Calculated properties

formula & space group & case & functional & remark & result \\
\hline
Sn3CuO4 & Amm2 & - & HSE06 & doubtful: it includes the strain energy of another functional's geometry & formation energy -0.96 eV/atom \\
Cu2Ga2SeSTe2 & C2 & - & SCAN & doubtful: it includes the strain energy of another functional's geometry & formation energy -0.41 eV/atom \\
Cs3AuI2 & I4/mmm & - & PET-MAD-S 1.6 (machine-learned potential) & without LO-TO splitting & highest zone-center phonon frequency 72 cm-1 \\
GaAlNP & P3m1 & at a pressure of 1.5 GPa & r2SCAN & - & volume 15.3 Å³/atom \\